First-principles data

We ran HSE06 hybrid DFT on Sr5Ta4O15 [P-3m1, #164] and found that its theoretical energy gap is 4.57 eV. Measurements on it find a band gap of 4.75 eV (hexagonal, powder). When Mg2Pd5Sb [Pbam, #55] is calculated with r2SCAN meta-GGA, the shear modulus is 36 GPa and the modulus of elasticity in tension is 100 GPa. We ran DFT (PBEsol) on CaMg4Zn [Pmma, #51] (wavelength: 300, thickness: 10) and found that its b* is 1, its chroma √(a*² + b*²) is 2, its total solar absorptance of a smooth, flat surface is 20 %, its visible light transmission (VLT) at 10 nm film thickness is 27 %, its hyperbolic bandwidth is 0.00 eV and its polarization-dependent reflectance difference (300 nm) is 7 points. When CaHgCd2Se4 [I-42m, #121] is calculated with Boltzmann equation in r²SCAN+rVV10, the fraction of the phonon thermal conductivity carried by interband tunneling at 300 K (r2SCAN BTE) is 18.70 %, the ratio of maximum to minimum directional lattice thermal conductivity at 300 K from the Boltzmann transport equation with the r2SCAN functional is 1.16, the minimum over directions of the lattice thermal conductivity κl at 300 K from r2SCAN Boltzmann transport is 0.57 W m⁻¹ K⁻¹, the average phonon linewidth-to-frequency ratio at 300 K from the Boltzmann transport equation with r2SCAN is 4.67 % and the BTE-calculated mean phonon thermal conductivity κph at 300 K using the r²SCAN functional is 0.63 W m⁻¹ K⁻¹.